Computed values

With rev-vdW-DF2, we obtain for (CH₃)₂NNH₂* → CH₃N(CH₂)NH₂* + H* on Rh(111) already carrying 6.0 × 10¹⁴ Cl adatoms/cm² (surface cell area 1.01 nm²) a dTS(C-H), breaking bond of 1.48 Å, a magnitude of the imaginary frequency at the transition state in the rigid-slab approximation of 807 cm^-1, a net Bader charge on the adsorbate in the activated complex of 0.35 e and a change in forward activation energy on including zero-point energy of -0.15 eV.